Calculated properties

amorphous Si61Y39 oxynitride with 27% N / r²SCAN+rVV10 (remark: a learned potential made the glass; this method failed its lab check; its conductivities tend to be low) / kAF (T = 100 K): 0.392 W m⁻¹ K⁻¹ / kAF (T = 150 K): 0.541 W m⁻¹ K⁻¹ / kAF (T = 200 K): 0.646 W m⁻¹ K⁻¹ / kAF (T = 250 K): 0.722 W m⁻¹ K⁻¹ / kAF (T = 400 K): 0.855 W m⁻¹ K⁻¹ / kAF (T = 500 K): 0.902 W m⁻¹ K⁻¹